First-principles data

crystal & space group & system & theory & result & experiment \\
\hline
LaNiIn$_{4}$ intermetallic & Cmcm & - & r2SCAN & density 7.91 g/cm3; formation energy ΔE$_{cp}$ relative to the most competing phases -21 meV atom⁻¹; atomization energy per atom 3.52 eV per atom; total DOS at the Fermi energy 0.37 per eV per atom & - \\
W$_{31}$N$_{48}$ (tungsten nitride) & C2 & - & r2SCAN & density 12.20 g/cm3; formation energy ΔE$_{cp}$ relative to the most competing phases 101 meV atom⁻¹; atomization energy per atom 6.49 eV per atom; total DOS at the Fermi energy 0.17 per eV per atom & - \\
NaMg$_{6}$GaS$_{8}$ (sodium magnesium gallium sulfide) & Fm$\bar{3}$m & - & r2SCAN & density 2.89 g/cm3; formation energy ΔE$_{cp}$ relative to the most competing phases 41 meV atom⁻¹; atomization energy per atom 3.86 eV per atom & - \\
ScHfSb (scandium hafnium antimonide) & P6$_{3}$/mmc & ISPIN = 1 & r2SCAN & density 8.81 g/cm3; atomization energy per atom 4.73 eV per atom; total DOS at the Fermi energy 0.524 per eV per atom & - \\
Cu6HfWTe4Se4 & F-43m & - & r2SCAN & density 6.63 g/cm3; formation energy ΔE$_{cp}$ relative to the most competing phases 46 meV atom⁻¹; atomization energy per atom 3.97 eV per atom & - \\
Zr$_{5}$As$_{4}$ (zirconium arsenide) & P6$_{3}$/mcm & - & r2SCAN & density 7.39 g/cm3; formation energy ΔE$_{cp}$ relative to the most competing phases 142 meV atom⁻¹; atomization energy per atom 5.55 eV per atom; total DOS at the Fermi energy 0.60 per eV per atom & - \\
Ra$_{5}$BiSc$_{2}$O$_{7}$ (radium bismuth scandium oxide) & P4/mmm & - & r2SCAN & density 7.85 g/cm3; formation energy ΔE$_{cp}$ relative to the most competing phases -15 meV atom⁻¹; atomization energy per atom 5.34 eV per atom; total DOS at the Fermi energy 0.06 per eV per atom & - \\
Cs$_{8}$HfMo$_{6}$O$_{24}$ (cesium hafnium molybdenum oxide) & C2/m & - & r2SCAN & density 4.57 g/cm3; formation energy ΔE$_{cp}$ relative to the most competing phases -9 meV atom⁻¹; atomization energy per atom 5.31 eV per atom & - \\
Li2Ni31O32 & P-3m1 & - & r2SCAN+U & density 6.60 g/cm3; formation energy ΔE$_{cp}$ relative to the most competing phases 2 meV atom⁻¹ & - \\
Tb$_{13}$Mg$_{45}$Si (terbium magnesium silicide) & R3m & - & r2SCAN & density 3.62 g/cm3; formation energy ΔE$_{cp}$ relative to the most competing phases 32 meV atom⁻¹; total DOS at the Fermi energy 0.62 per eV per atom & - \\
BaSrSc$_{2}$Zn$_{6}$ intermetallic & R3m & - & r2SCAN+rVV10 & density 4.89 g/cm3; atomization energy per atom 2.60 eV per atom & - \\
Mo$_{3}$Ge (molybdenum germanide) & P4/nmm & - & r2SCAN & density 9.73 g/cm3; formation energy ΔE$_{cp}$ relative to the most competing phases 124 meV atom⁻¹; atomization energy per atom 5.22 eV per atom; total DOS at the Fermi energy 0.36 per eV per atom & Mo3Ge (cubic, Pm-3n): density = 9.7 g/cm³ \\
Ba$_{2}$BiNbO$_{6}$ (barium bismuth niobium oxide) & Cmc2$_{1}$ & - & LAK & density 5.58 g/cm3 & - \\
NaSr$_{6}$O$_{8}$ & P2$_{1}$/m & - & r2SCAN & density 4.58 g/cm3; formation energy ΔE$_{cp}$ relative to the most competing phases 31 meV atom⁻¹; atomization energy per atom 4.84 eV per atom & - \\
AlSr$_{3}$O$_{4}$F & I4/mcm & - & r2SCAN+rVV10 & density 4.92 g/cm3; formation energy ΔE$_{cp}$ relative to the most competing phases -31 meV atom⁻¹; atomization energy per atom 5.83 eV per atom & - \\
WNb$_{11}$Ga$_{3}$MnO$_{36}$ & P1 & - & r2SCAN & density 5.54 g/cm3; formation energy ΔE$_{cp}$ relative to the most competing phases 80 meV atom⁻¹ & - \\
Lu$_{2}$W$_{2}$O$_{9}$ (lutetium tungsten oxide) & Cmc2$_{1}$ & - & r2SCAN & density 8.70 g/cm3; formation energy ΔE$_{cp}$ relative to the most competing phases 57 meV atom⁻¹; atomization energy per atom 6.79 eV per atom & - \\
In$_{2}$Zr$_{9}$N$_{8}$ (indium zirconium nitride) & P$\bar{3}$m1 & - & r2SCAN & density 7.35 g/cm3; formation energy ΔE$_{cp}$ relative to the most competing phases 43 meV atom⁻¹; atomization energy per atom 6.63 eV per atom; total DOS at the Fermi energy 0.39 per eV per atom & - \\
strontium gallium tantalate (Sr$_{2}$GaTaO$_{6}$) & I4/m & - & r2SCAN & density 7.07 g/cm3; formation energy ΔE$_{cp}$ relative to the most competing phases -35 meV atom⁻¹; atomization energy per atom 6.19 eV per atom & - \\
In3AlO6 & Cm & - & r2SCAN & density 6.05 g/cm3; atomization energy per atom 4.87 eV per atom & - \\
Nd2CdTe4 & Fd-3m & - & r2SCAN & density 5.69 g/cm3; formation energy ΔE$_{cp}$ relative to the most competing phases 50 meV atom⁻¹ & - \\
magnesium hexafluorosilicate (MgSiF$_{6}$) & Fm$\bar{3}$m & - & r2SCAN & density 2.82 g/cm3; formation energy ΔE$_{cp}$ relative to the most competing phases 9 meV atom⁻¹; atomization energy per atom 5.06 eV per atom & - \\
Zr19TiSnSb12N3 & P1 & - & r2SCAN & density 7.64 g/cm3; formation energy ΔE$_{cp}$ relative to the most competing phases 42 meV atom⁻¹; atomization energy per atom 5.44 eV per atom; total DOS at the Fermi energy 0.55 per eV per atom & - \\
Bi$_{2}$CrO$_{12}$Se$_{2}$ & C2/c & - & r2SCAN+rVV10 & density 5.39 g/cm3; formation energy ΔE$_{cp}$ relative to the most competing phases 35 meV atom⁻¹; atomization energy per atom 4.02 eV per atom & - \\
Sn2Se3 & C2/m & - & r2SCAN+rVV10 & density 5.87 g/cm3; atomization energy per atom 3.42 eV per atom; total DOS at the Fermi energy 0.403 per eV per atom & - \\
KTaP$_{2}$O$_{8}$ & C2/m & - & r2SCAN & density 3.78 g/cm3; atomization energy per atom 5.86 eV per atom & - \\
BiLiSeI$_{2}$ & P3c1 & - & r2SCAN+D4 & density 5.24 g/cm3; formation energy ΔE$_{cp}$ relative to the most competing phases 48 meV atom⁻¹ & - \\
CoPt$_{2}$Zn intermetallic & I4/mmm & - & r2SCAN & density 15.41 g/cm3; formation energy ΔE$_{cp}$ relative to the most competing phases 28 meV atom⁻¹; atomization energy per atom 4.75 eV per atom; total DOS at the Fermi energy 0.39 per eV per atom & - \\
ZnO & Pm-3n & - & PBEsol & density 4.67 g/cm3; formation energy ΔE$_{cp}$ relative to the most competing phases 89 meV atom⁻¹ & ZnO (zincite, P63mc): density = 5.606 g/cm³ \\
AgCs$_{2}$Ge$_{3}$Sb & P2$_{1}$3 & - & r2SCAN & density 5.04 g/cm3; formation energy ΔE$_{cp}$ relative to the most competing phases 80 meV atom⁻¹; atomization energy per atom 2.84 eV per atom & - \\
Y$_{5}$Ta$_{2}$N$_{5}$ (yttrium tantalum nitride) & I4/mmm & - & r2SCAN & density 7.83 g/cm3; formation energy ΔE$_{cp}$ relative to the most competing phases 55 meV atom⁻¹; atomization energy per atom 6.62 eV per atom; total DOS at the Fermi energy 0.43 per eV per atom & - \\
Cd$_{15}$Hg$_{11}$AgTe$_{20}$Se$_{6}$ & R3m & ISPIN = 1 & r2SCAN+rVV10 & density 6.40 g/cm3; atomization energy per atom 2.19 eV per atom; total DOS at the Fermi energy 0.065 per eV per atom & - \\